{"formula": "Ag2In2SiSe6", "sg": "Cc", "xc": "DFT-HSE06", "calculated direct band gap [eV]": 1.42, "measured": "optical gap = 1.68 eV (single crystal, 300 K)"}